Simulation summary

compound & space group & system & method & electron affinity χ [eV] \\
\hline
orthorhombic antiperovskite Ba3SiO(001) surface & - & 14.8-Å-thick slab & DFT (PBEsol) & 1.5 \\
GaCl3 & - & sheet & BLYP+D3 & 4.4 \\
NH4At(110) surface & P-43m & 6.2-Å-thick slab & SG4 & 2.3 \\
ordered Ba0.5Ca0.5Te2(100) surface & P4/nbm & 3.4-Å-thick slab & DFT (r2SCAN) & 3.7 \\